- Sr₂Cu₄ZnSi₃ in C222, orthorhombic, As at the Si position (AsSi) (4-fold site), 1 of 9 replaced: DFT-HSE06 electronic density of states near the Fermi level (within about 0.4 eV) 0.331 states/eV per atom
- TaMo2 in Fd-3m: PET-OMAD-S (machine-learned potential) Hill shear modulus 59.16 GPa, modulus of elasticity (Hill average) 163.6 GPa, elastic tensor component C11 300.7 GPa, elastic tensor component C12 197.3 GPa, elastic tensor component C44 64.71 GPa, Γ-point frequency of the computational cell's topmost phonon branch 370.8 cm^-1
- Co2NiAl5 in I4mm: DFT-PBEsol lowest optical-branch frequency at the BZ center (negative for an imaginary mode) 99.13 cm^-1
- Sr₄Pt₂Cu₆PbAs₇ in C2, monoclinic, closely spaced impurity pair: DFT-PBEsol electronic density of states near the Fermi level (within about 0.4 eV) 0.372 states/eV per atom
- In2Te in Cmcm: DFT-r2SCAN cell volume per atom 30.8 Å^3/atom
- Nb₅Ru₆Pt in Immm, orthorhombic: DFT-PBEsol heat of formation -0.25 eV per atom
- GeSi11 in C222: DFT-r2SCAN unit-cell parameter a 5.460 Å, unit-cell edge length b 16.38 Å, c 5.460 Å
- Li₄La₃SbO₈ in I4mm, tetragonal: DFT-PBEsol electron effective mass 0.65 m_e